{"formula": "Zr4IrC2", "sg": "Cmcm", "xc": "r²SCAN", "colour CIELAB (L*)": 74, "colour CIELAB (a*)": 3, "colour CIELAB (b*)": 5, "colour CIELAB (C*)": 6}
{"formula": "2H Cu₃Al martensite", "xc": "r²SCAN", "field gradient Vzz (Al) [×10²¹ V/m²]": -0.17, "field gradient's asymmetry (Al)": 0.02, "quadrupole coupling size (Al) [MHz]": 0.600, "highest NQR line (Al) [MHz]": 0.180}
{"formula": "RbTl(HF₂)₂", "sg": "#97", "xc": "r²SCAN", "electron density of states mass [m_e]": 2.1, "effective density of conduction states at 300 K [per cm³]": 7.8e+19, "distance to the next conduction band [eV]": 1.35, "hole mass [m_e]": 1.2, "hole density of states mass [m_e]": 1.2, "effective density of valence states at 300 K [per cm³]": 3.3e+19}
{"formula": "VAs₂", "sg": "#12", "xc": "r²SCAN", "elastic constant (C11) [GPa]": 311, "elastic constant (C12) [GPa]": 63.1, "elastic constant (C13) [GPa]": 48.2, "elastic constant (C22) [GPa]": 223, "elastic constant (C23) [GPa]": 77.1, "elastic constant (C33) [GPa]": 260}
{"formula": "K₂RaU₂O₇", "sg": "#139", "xc": "r2SCAN+U shifted to the HSE06 gap", "onset of direct absorption at 1 per μm [eV]": 4.95, "computed onset above band gap [eV]": 1.20, "onset of direct absorption at 10 per μm [eV]": 5.43, "direct absorption at 589 nm [per μm]": 0.00, "efficiency of an ideal solar cell 0.5 μm thick by direct absorption [%]": 0.1}
{"formula": "Au₂ZnAl", "sg": "#8", "xc": "r²SCAN", "plasma frequency [eV]": 7.18, "rms Fermi velocity [×10⁵ m/s]": 12.4, "resistivity times mean free path [×10⁻¹⁶ Ω m²]": 12.3, "lowest plasma frequency [eV]": 5.74, "highest plasma frequency [eV]": 8.16, "resistivity times mean free path along best axis [×10⁻¹⁶ Ω m²]": 9.55}
{"formula": "ordered Ba₀.₂₅Sr₀.₇₅Cu₂B₂O₆", "sg": "#16", "xc": "HSE", "computed band gap [eV]": 3.84}
{"formula": "Ba₂InGaSe₅", "sg": "#36", "xc": "r2SCAN+rVV10 shifted to the HSE06 gap", "refractive index at 589 nm (along a)": 2.86, "refractive index at 589 nm (along b)": 2.73, "refractive index at 589 nm (along c)": 2.88}
{"formula": "NaMgNiIO₆", "sg": "#149", "xc": "HSE", "computed least direct gap [eV]": 3.82, "computed band gap with spin-orbit coupling [eV]": 3.79}
{"formula": "YNiCuIn", "sg": "#216", "xc": "r²SCAN", "states at the Fermi level [per eV per atom]": 0.64}
{"formula": "V₂GaN", "sg": "#160", "xc": "r²SCAN", "mean Bader basin volume (V) [Å³]": 9.8, "mean Bader basin volume (Ga) [Å³]": 16.9, "mean Bader basin volume (N) [Å³]": 9.4}
{"formula": "Sr₂Au₂Al", "sg": "#43", "xc": "r²SCAN", "plasma frequency [eV]": 3.30, "rms Fermi velocity [×10⁵ m/s]": 4.04, "resistivity times mean free path [×10⁻¹⁶ Ω m²]": 20.1, "lowest plasma frequency [eV]": 2.18, "highest plasma frequency [eV]": 4.34, "resistivity times mean free path along best axis [×10⁻¹⁶ Ω m²]": 11.9}
{"formula": "ordered Zr₀.₇₅Ti₀.₂₅Al₂", "sg": "#160", "xc": "r²SCAN", "volume [Å³/atom]": 17.2}
{"formula": "Nb₂Ru₃In", "sg": "#123", "xc": "r²SCAN", "field gradient Vzz (Nb) [×10²¹ V/m²]": 2.87, "field gradient's asymmetry (Nb)": 0.00, "quadrupole coupling size (Nb) [MHz]": 22.2, "highest NQR line (Nb) [MHz]": 3.70, "field gradient Vzz (In) [×10²¹ V/m²]": -4.59, "field gradient's asymmetry (In)": 0.00}
{"formula": "VO(SO₄)·6H₂O", "sg": "#2", "xc": "r2SCAN+U+rVV10", "magnetisation [T]": 0.054}
{"formula": "BaRu₂Ga₂C", "sg": "#123", "xc": "r²SCAN", "electrons per atom (filled shells, Ga 4p)": 2.2, "band centre from the Fermi level (filled shells, Ga 4p) [eV]": -2.84, "electrons per atom (filled shells, C 2p)": 3.1, "band centre from the Fermi level (filled shells, C 2p) [eV]": -4.61}